DFT results

crystal & functional & result & measured \\
\hline
alpha-TaBiO4 & DFT (PBE) & static ε_r 53 & TaBiO4 (phase not stated): static permittivity 43.5 (ceramic, microwave frequency) \\
filled skutterudite Ru4CeSb12 & rVV10 & cell volume per atom 25 Å³/atom & - \\